rhombohedral YGaCO [R3̄m] was studied in DFT (r2SCAN) (remark: without LO-TO splitting), where its highest optical phonon frequency at Γ equals 666 cm-1.
tetragonal BaPdGe₃ [I4mm] (-3% uniaxial strain along [110], other dimensions held) was studied in DFT (r2SCAN), where its N(E) within ~0.2 eV of E_F equals 0.367 states/eV per atom, its E(ε) − E(0) equals 8.006 meV atom⁻¹ and its axial stress under uniaxial loading (tensile positive) equals -4.048 GPa.
trigonal VInBiF₆ [P3] was studied in optB88-vdW+U, where its maximum site-projected spin moment equals 2.753 μ_B.
orthorhombic TiW [Imma] was studied in hybrid DFT (HSE06), where its volume equals 16.1 Å³/atom.
Within r2SCAN+SOC, SrAlZn2Ga [Imm2] is found to have a volume of 20.2 Å³/atom.
Within r2SCAN+SOC, orthorhombic PtRuCuAl₃ [Pmm2] is found to have an enthalpy of formation of -0.29 eV/atom.
Within r2SCAN+rVV10, Ba3PtAu2As3 [R32] (remark: doubtful: it includes the strain energy of another functional's geometry) is found to have an enthalpy of formation of -1.11 eV/atom.
Within HSE12s, cubic BaAgZn₂ [Fm3̄m] (on the lattice of BaMgZn2) is found to have a theoretical energy band gap of 0.00 eV.